Computed values

| Crystal | Theory | Remark | Result |
|---|---|---|---|
| amorphous Ge33Te32.8As27Se7.2 | r2SCAN+D3 | a learned potential made the glass | formation energy 0.0494 eV/atom |
| amorphous Se79Ge11Te10 | r2SCAN with HSE06's shift | a learned potential made the glass; this method failed a lab check: Tauc gap, between like materials | calculated Tauc gap 1.31 eV |
| amorphous Sn53Ga29Zr18 oxide | r2SCAN+rVV10 | a learned potential made the glass | density 6.102 g/cm³; Young's modulus 133 GPa; mean coordination of the cations 5.70; mean bond length 2.044 Å; formation energy -2.16 eV/atom |
| amorphous Se50Ge31S19 | r2SCAN+rVV10 | a learned potential made the glass | density 3.682 g/cm³; Young's modulus 13.4 GPa; mean coordination 2.62; mean bond length 2.336 Å; formation energy -0.212 eV/atom |
| amorphous Si0.89Al0.11O0.99N0.63 | r²SCAN | a learned potential made the glass | static dielectric constant 6.12 |
| amorphous Fe59B21Ni20 | r²SCAN | a learned potential made the glass | density 7.592 g/cm³; mean coordination 12.2; mean bond length 2.451 Å; formation energy -0.00826 eV/atom |
| amorphous Se73Ge15P12 | r2SCAN with HSE06's shift | a learned potential made the glass | refractive index at 1550 nm 2.592 |
| amorphous BaO-TeO2 (molar ratio 10:90) | r²SCAN | a learned potential made the glass | static dielectric constant 26.1 |
| amorphous B23N6Si71 (2.301 g/cc) | r2SCAN+rVV10 | a learned potential made the glass | Young's modulus 123 GPa; mean coordination 4.10; mean bond length 2.162 Å; formation energy 0.219 eV/atom; pressure -2.2 GPa |
| amorphous Te38Se31Sb19Ge12 | r²SCAN | a learned potential made the glass | static dielectric constant 27.0 |
| amorphous HfO2-Al2O3-Ta2O5 (molar ratio 69.3:24.8:5.9) | r2SCAN with HSE06's shift | a learned potential made the glass | calculated Tauc gap 5.20 eV; refractive index at 633 nm 1.955 |
| amorphous Zr39Ni38P23 | r²SCAN | a learned potential made the glass | density 6.915 g/cm³; mean coordination 11.2; mean bond length 2.768 Å; formation energy -0.779 eV/atom |
| amorphous Te67Ge25Ga8 | r2SCAN+rVV10 | a learned potential made the glass | density 5.386 g/cm³; Young's modulus 23.3 GPa; mean coordination 2.77; mean bond length 2.683 Å; formation energy -0.0112 eV/atom |
| amorphous Si77Y18Ca5 oxynitride with 43% N | r2SCAN with HSE06's shift | a learned potential made the glass | calculated Tauc gap 4.73 eV; refractive index at 633 nm 1.815 |
| amorphous Zr85La15 oxide | r2SCAN with HSE06's shift | a learned potential made the glass | calculated Tauc gap 5.15 eV; refractive index at 633 nm 2.155 |
| amorphous Nb2O5-La2O3-Al2O3 (molar ratio 39:35:26) | r2SCAN+rVV10 | a learned potential made the glass | density 5.049 g/cm³; Young's modulus 92.0 GPa; mean coordination of the cations 6.09; mean bond length 2.190 Å; formation energy -3.30 eV/atom |
| amorphous HfO2-Y2O3-Al2O3 (molar ratio 58.2:27:14.9) | r²SCAN | a learned potential made the glass | static dielectric constant 17.5 |
| amorphous Si61Mg32Ti7 oxide | r2SCAN with HSE06's shift | a learned potential made the glass | calculated Tauc gap 4.95 eV; refractive index at 633 nm 1.589 |
| amorphous Ga0.62In0.38O1.5 | r2SCAN+rVV10 | a learned potential made the glass | density 5.925 g/cm³; Young's modulus 112 GPa; mean coordination of the cations 5.02; mean bond length 2.008 Å; formation energy -1.92 eV/atom |
| amorphous Mg0.52Si0.38Ta0.1O0.77N0.51 | HSE06 | a learned potential made the glass | calculated gap with tail states 3.78 eV |
| amorphous Ta2O5-BaO (molar ratio 68.1:31.9) | r²SCAN | a learned potential made the glass | static dielectric constant 18.2 |
| amorphous Si0.86Ca0.14O0.59N0.85 | r2SCAN with HSE06's shift | a learned potential made the glass | calculated Tauc gap 5.04 eV; refractive index at 633 nm 1.826 |
| amorphous Al2O3-SiO2-MgO (molar ratio 55:31:14) | HSE06 | a learned potential made the glass | calculated gap with tail states 5.33 eV |
| amorphous Si25Se54S21 | r2SCAN with HSE06's shift | a learned potential made the glass; this method failed a lab check: Tauc gap, between like materials | calculated Tauc gap 2.09 eV |
| amorphous TiO2-Al2O3-ZrO2-SiO2 (molar ratio 64.8:9.9:19.8:5.5) | r²SCAN | a learned potential made the glass | static dielectric constant 22.0 |
| amorphous Si85Y15 oxide | r2SCAN with HSE06's shift | a learned potential made the glass | calculated Tauc gap 6.73 eV; refractive index at 633 nm 1.549 |
| amorphous As10Ge40Te50 | r2SCAN with HSE06's shift | a learned potential made the glass | refractive index at 1550 nm 4.699 |
| amorphous Hf0.92Si0.08O1.66N0.23 | r2SCAN+rVV10 | a learned potential made the glass | density 9.191 g/cm³; Young's modulus 152 GPa; mean coordination of the cations 6.15; mean bond length 2.091 Å; formation energy -3.40 eV/atom |
| amorphous HfO2-Y2O3 (molar ratio 87:13) | r2SCAN with HSE06's shift | a learned potential made the glass | calculated Tauc gap 5.45 eV; refractive index at 633 nm 2.062 |
| amorphous Ge24Si10Se41Te25 | r2SCAN with HSE06's shift | a learned potential made the glass | refractive index at 1550 nm 2.969 |
| amorphous Sb18Ga7Se75 | r2SCAN+rVV10 | a learned potential made the glass | density 4.748 g/cm³; Young's modulus 16.5 GPa; mean bond length 2.513 Å; formation energy -0.143 eV/atom |
| amorphous SiO2-P2O5-B2O3-La2O3 (molar ratio 85.7:5.7:5.1:3.4) | r2SCAN with HSE06's shift | a learned potential made the glass | refractive index at 633 nm 1.499 |